Computed values

At the PBEsol ΔSCF on r2SCAN+rVV10 geometries level, an N atom (in Cl4H2NSi2; bonded to 2 H and Si; accepting an H bond from O, donating an H bond to O) of the adsorbed product of the step O-Si(SiCl3)Cl2* + NH3 → O-Si(SiCl3)Cl(NH2)* + HCl (earlier: Si2Cl6 binds at O-H and loses Cl as HCl; SiCl3 = trichlorosilyl) on (101) surface of α-cristobalite SiO<sub>2</sub> with a single-silanol density of 4.9 nm⁻² (surface concentration Γ = 0.61 nm⁻²) (remark: its lab check passed, but had no case like this; the product may have lower forms) shows a core-level N 1s binding energy (from the vacuum level of the adsorbate-free surface, calibrated to one measured line) of 404.91 eV.
At the PBEsol ΔSCF on r2SCAN+rVV10 geometries level, a surface N atom (bonded to 2 H and Si, and to In of the adsorbate; donating an H bond to N; 0.1 Å above the adsorbate-free surface's top heavy atom) beside reacted InMe3 (split into C2H6In (on N) and CH3 (on Si)) on amorphous Si3N4 with 4.3 NH2 and 4.3 NH per nm² (coverage 0.86 per nm²) (remark: its lab check passed, but had no case like this; one small patch, and a learned potential made the glass; the surface is metastable, as it has a lower form; other products may be lower) shows a core-level N 1s binding energy (from the vacuum level of the adsorbate-free surface, calibrated to one measured line) of 403.60 eV and a core-level N 1s binding-energy shift (relative to the substrate's own line) of 2.43 eV.